Simulation summary

Rh3Pu2Si [R-3m] by DFT-r2SCAN → Pu 6d orbital occupancy per atom 2.4, DOS-weighted average of E − E_F over occupied Pu 6d states -3.06 eV, Pu 5f orbital occupancy per atom 5.3, DOS-weighted average of E − E_F over occupied Pu 5f states -1.28 eV, Rh 4d orbital occupancy per atom 8.2, DOS-weighted average of E − E_F over occupied Rh 4d states -2.88 eV
SnEuTeO6 [P312] by DFT-r2SCAN → Eu 5d orbital occupancy per atom 0.7, DOS-weighted average of E − E_F over occupied Eu 5d states -6.04 eV, Eu 4f orbital occupancy per atom 6.8, DOS-weighted average of E − E_F over occupied Eu 4f states -0.29 eV, Sn 5s orbital occupancy per atom 0.7, DOS-weighted average of E − E_F over occupied Sn 5s states -9.60 eV
In3Ga [Pmmn] by DFT-r2SCAN → In 5s orbital occupancy per atom 1.2, DOS-weighted average of E − E_F over occupied In 5s states -4.69 eV, In 5p orbital occupancy per atom 1.7, DOS-weighted average of E − E_F over occupied In 5p states -3.65 eV, Ga 4s orbital occupancy per atom 1.2, DOS-weighted average of E − E_F over occupied Ga 4s states -5.66 eV
BaSrY4O8 [Pmc21] by DFT-r2SCAN → Ba 5p orbital occupancy per atom 5.9, occupied Ba 5p band centre relative to the VBM -10.55 eV, Y 4d orbital occupancy per atom 1.2, occupied Y 4d band centre relative to the VBM -1.88 eV, O 2p orbital occupancy per atom 5.1, occupied O 2p band centre relative to the VBM -1.30 eV